Calculated properties

When A15 Nb3Os is calculated with GGA-PBE, the DOS near EF (about ±0.2 eV) is 0.671 states/eV per atom. We ran GGA-PBEsol on MAX-phase Ti2CGe (uniaxial strain ε = +0.75% along [0001]) (remark: doubtful) and found that its DOS near EF (about ±0.2 eV) is 0.391 states/eV per atom. We ran GGA-PBE on gray tin (elemental tin) and found that its DOS near EF (about ±0.2 eV) is 0.080 states/eV per atom. When purple plague (gold dialuminide) (external pressure of 5 GPa) is calculated with GGA-PBEsol, the DOS near EF (about ±0.2 eV) is 0.298 states/eV per atom, the mean Fermi velocity ⟨vF⟩ is 10.92 10⁵ m/s, the direction-averaged Drude plasma frequency is 7.697 eV and the ρ0λ averaged over transport directions is 9.906 10⁻¹⁶ Ω m². We ran r²SCAN on antiperovskite Sc3InC (Pm-3m) (fixed Sc3AlC cell) and found that its DOS near EF (about ±0.2 eV) is 0.100 states/eV per atom. We ran r²SCAN on ZrIn (P4/nmm) and found that its DOS near EF (about ±0.2 eV) is 1.219 states/eV per atom and its mean Fermi velocity ⟨vF⟩ is 3.201 10⁵ m/s. We ran r²SCAN on alpha-zirconium (P6_3/mmc) ((0001) in-plane biaxial strain of +1%) and found that its DOS near EF (about ±0.2 eV) is 0.834 states/eV per atom, its mean Fermi velocity ⟨vF⟩ is 3.473 10⁵ m/s, its direction-averaged Drude plasma frequency is 4.069 eV, its ab-plane unscreened plasma frequency is 3.988 eV, its c-axis Drude plasma frequency is 4.227 eV and its ρ0λ averaged over transport directions is 14.44 10⁻¹⁶ Ω m². When Cu3Au-type ZrIr3 ((001) in-plane biaxial strain of +3%) is calculated with LDA, the DOS near EF (about ±0.2 eV) is 0.678 states/eV per atom, the mean Fermi velocity ⟨vF⟩ is 5.346 10⁵ m/s, the strain energy is 35.14 meV atom⁻¹ and the average in-plane stress (σxx + σyy)/2 (tensile > 0) is 12.39 GPa. We ran GGA-PBEsol on CrB-type calcium monosilicide and found that its DOS near EF (about ±0.2 eV) is 0.462 states/eV per atom, its mean Fermi velocity ⟨vF⟩ is 3.464 10⁵ m/s, its direction-averaged Drude plasma frequency is 3.033 eV and its ρ0λ averaged over transport directions is 24.09 10⁻¹⁶ Ω m². We ran revPBE on TaAg3 (Pm-3m) and found that its DOS near EF (about ±0.2 eV) is 1.782 states/eV per atom and its mean Fermi velocity ⟨vF⟩ is 2.206 10⁵ m/s. We ran optB88-vdW on rock-salt titanium(III) nitride (uniaxial strain ε = +0.8% along [111]) and found that its DOS near EF (about ±0.2 eV) is 0.436 states/eV per atom, its mean Fermi velocity ⟨vF⟩ is 6.800 10⁵ m/s, its direction-averaged Drude plasma frequency is 7.528 eV, its ab-plane unscreened plasma frequency is 7.571 eV, its c-axis Drude plasma frequency is 7.441 eV and its ρ0λ averaged over transport directions is 6.103 10⁻¹⁶ Ω m². In experiments on unstrained TiN (Fm-3m), the plasma energy is 7 eV. When Ta2CoNi (Pmmm) is calculated with revPBE, the DOS near EF (about ±0.2 eV) is 0.984 states/eV per atom and the mean Fermi velocity ⟨vF⟩ is 3.988 10⁵ m/s. We ran LAK on hcp elemental magnesium (external pressure of 2 GPa) (remark: doubtful) and found that its DOS near EF (about ±0.2 eV) is 0.304 states/eV per atom. When NiCuSn (I4mm) (on the lattice of NiCuAl) is calculated with GGA-PBE, the DOS near EF (about ±0.2 eV) is 0.328 states/eV per atom and the mean Fermi velocity ⟨vF⟩ is 7.081 10⁵ m/s. We ran optB88-vdW on body-centered cubic elemental sodium and found that its DOS near EF (about ±0.2 eV) is 0.426 states/eV per atom, its mean Fermi velocity ⟨vF⟩ is 11.44 10⁵ m/s, its direction-averaged Drude plasma frequency is 6.255 eV and its ρ0λ averaged over transport directions is 13.81 10⁻¹⁶ Ω m². In the lab, it shows a plasma energy of 5.71 eV (bcc, optical).